Calculated properties

Calculations on tetragonal MgZnSe2 (space group P-4m2) with PBEsol yield a D_calc of 4.250 g/cm3, an average nearest-neighbor distance of 2.493 Å, a lattice parameter along the a axis of 4.076 Å, a c-axis lattice parameter of 11.65 Å and an average distance from the Se site to its 4 nearest neighbors of 2.506 Å. Calculations on Fe3CoPd8 (space group P2/m) with LDA yield a D_calc of 11.25 g/cm3, an average nearest-neighbor distance of 2.599 Å, a lattice parameter along the a axis of 5.319 Å, a b-axis length of 3.750 Å, a c-axis lattice parameter of 8.404 Å and a conventional unit cell angle β of 108.3 degrees. Calculations on ZrSi5C6 (space group P31m) with PBE yield a D_calc of 3.708 g/cm3, an average nearest-neighbor distance of 1.906 Å, a lattice parameter along the a axis of 5.559 Å, a c-axis lattice parameter of 5.083 Å and an average distance from the Zr site to its 4 nearest neighbors of 2.214 Å. With PBE+D3(BJ), we obtain for trigonal LaInTe3 (space group P3m1) a D_calc of 5.705 g/cm3, an average nearest-neighbor distance of 2.941 Å, a lattice parameter along the a axis of 4.565 Å, a c-axis lattice parameter of 10.27 Å and an average distance from the In site to its 4 nearest neighbors of 2.864 Å. In the lab, LaInTe3 (hexagonal) shows a density of 6.89 g/cm³ (X-ray density). Calculations on trigonal Sn6C5Ge (space group P3m1) with rev-vdW-DF2 yield a D_calc of 6.486 g/cm3, an average nearest-neighbor distance of 2.238 Å, a lattice parameter along the a axis of 3.652 Å, a c-axis lattice parameter of 18.73 Å and an average Sn-site bond length (first coordination sphere) of 2.220 Å. Calculations on monoclinic BaLaBiI8 (space group C2) with PBEsol yield a D_calc of 6.002 g/cm3, an average nearest-neighbor distance of 3.259 Å, a lattice parameter along the a axis of 9.764 Å, a b-axis length of 14.25 Å, a c-axis lattice parameter of 6.178 Å and a conventional unit cell angle β of 105.0 degrees. With PBE, we obtain for cubic CoAl2O4 (space group Fd-3m) a D_calc of 4.316 g/cm3, an average nearest-neighbor distance of 1.937 Å, a lattice parameter along the a axis of 8.166 Å and an average distance from the Co site to its 4 nearest neighbors of 1.970 Å. When it is measured, the density is 4370 kg/m³, or 4.37 g/cm³ (291 K) and a = 8.103 Å (spinel, polycrystal). With LDA, we obtain for orthorhombic Ga4NSb3 (space group Amm2) a D_calc of 5.956 g/cm3, an average nearest-neighbor distance of 2.282 Å, a lattice parameter along the a axis of 4.003 Å, a b-axis length of 8.140 Å and a c-axis lattice parameter of 11.26 Å.